At the r2SCAN level, a Ga atom (with a share of the trapped electrons; neighbours O at 1.85, 1.86 and 1.90 Å; nearest metal Ga at 2.39 Å; 3.2 Å from the defect) at interstitial H (charge -1; as a hydroxyl; nearest metals Ga at 2.5 Å, Ga at 2.5 Å, Ga at 2.5 Å, Zn at 2.6 Å and Ga at 3.2 Å) in Ga-Zn-O in the amorphous phase (Ga:Zn at. ratio 5:1) (remark: such values missed their lab check; a learned potential made the glass; metals trap two of the electrons) shows a quadrupole coupling C_Q of ⁷¹Ga of -21.9 MHz and a field-gradient asymmetry η of 0.73.